DFT results

## La4Sc, (110) film, about 8 Å thick ({100} on the underlying cubic axes), with Lu for the outermost La
HISS results
calculated band gap: 0.0 eV

## LiNbO3-type zinc metastannate, sodium-on-tin substitution, 1 of 8 replaced
HSE results
remark: doubtful: it includes the strain energy of another functional's geometry
substitution energy: 7.9 eV

## Pb$_2$HgO$_2$Cl$_2$ (C2/m, monoclinic), two-dimensional structure, number of layers: 2
r²SCAN+rVV10 results
electron affinity: 3.3 eV

## D03 WTa$_3$ (Fm$\bar{3}$m, cubic)
GGA-PBEsol results
density of states within about 0.4 eV of the Fermi level: 1.042 states/eV per atom

## LaScGa$_2$ (P4/mmm, tetragonal)
r²SCAN results
lattice constant a: 3.551 Å
lattice constant c: 7.121 Å

## TiNi$_9$Sb$_2$ (P4/mmm, tetragonal), neutral nickel vacancy (site 2 of 4), 48-atom simulation cell
GGA-PBEsol results
density of states within about 0.4 eV of the Fermi level: 0.637 states/eV per atom

## CaPdNiAl5 (Imm2), neutral Ca vacancy, 32-atom cell
r²SCAN-L results
density of states within about 0.4 eV of the Fermi level: 0.395 states/eV per atom

## ScZr3Zn8 (P3m1), neutral Zn-on-Zr antisite (next to 3 Sc, 12 Zn and 1 Zr), 36-atom cell, from the pure elements
r²SCAN results
formation energy: 0.2 eV

## Ac4CoCl5 (C2/m), neutral Ac interstitial, 30-atom cell
r²SCAN results
remark: doubtful: the cells may be in different spin or electronic states, so their differences needn't come from the stated change
density of states within about 0.4 eV of the Fermi level: 0.392 states/eV per atom

## YSc$_2$Hf$_3$Ir$_6$ (Immm, orthorhombic)
r²SCAN+SOC results
formation energy: -1.0 eV per atom

## Sc$_2$Cr$_2$CSi$_2$(100) (C2/m, monoclinic), 4.2 Å thick
HSE results
magnetic moment: 1.2 μB per atom

## Zr$_2$TaNbN$_4$ (P3m1, trigonal), neutral niobium vacancy, 32-atom simulation cell
r²SCAN-L results
density of states within about 0.4 eV of the Fermi level: 0.342 states/eV per atom

## Sc$_2$Rh$_3$Sn$_2$ (R3m, rhombohedral)
r²SCAN results
lattice constant a: 4.493 Å
lattice constant c: 21.85 Å

## Ru$_4$Pd$_4$Sb$_3$As (P$\bar{4}$3m, cubic)
MS-B86bl results
density of states within about 0.4 eV of the Fermi level: 0.571 states/eV per atom
energy of mixing from RuPdSb and RuPdAs in the F-43m structure: 6.185 meV/atom

## Hf$_3$TiSe$_8$ (P$\bar{3}$m1, trigonal), neutral hafnium vacancy (site 2 of 2), 36-atom simulation cell
BEEF-vdW results
calculated gap between filled and empty levels: 0.000 eV

## ScRhPtSn (I$\bar{4}$m2, tetragonal), cobalt-on-rhodium substitution, 1 of 8 replaced
GGA-PBEsol results
density of states within about 0.4 eV of the Fermi level: 0.475 states/eV per atom
spin polarisation near the Fermi level: 5.53 %
net spin moment of the cell: 0.945 μB
largest spin moment on one atom: 0.872 μB

## indium sulfide (Cm, monoclinic), two-dimensional structure, number of layers: 2
r²SCAN+D3(BJ) results
remark: doubtful
ionization energy: 7.0 eV

## YbZnSn (P63mc), (10-10) surface, 15.9 Å film
r²SCAN results
remark: doubtful
density of states within about 0.2 eV of the Fermi level: 2.760 states/eV per atom

## B$_2$NAs (C2, monoclinic), two-dimensional structure, number of layers: 2
HSE06@PBE results
electron affinity: 3.4 eV

## CoAsTe(001) (P2$_1$3, cubic), 11.8 Å thick
GGA-PBEsol results
electron affinity: 4.6 eV

## YZrAs (P4/nmm), (100) surface, 10.2 Å film
HSE results
density of states within about 0.2 eV of the Fermi level: 0.764 states/eV per atom

## BaAgInP$_2$ (C2/m, monoclinic)
HSE12 results
calculated band gap: 0.9 eV

## TiTaFeCo (F-43m), neutral Ta vacancy, 32-atom cell, from the pure elements
GGA-PBEsol results
formation energy: 2.3 eV

## Co$_3$NiMn$_4$ (Im$\bar{3}$m, cubic)
GGA-PBEsol results
magnetic moment: 2.1 μB per atom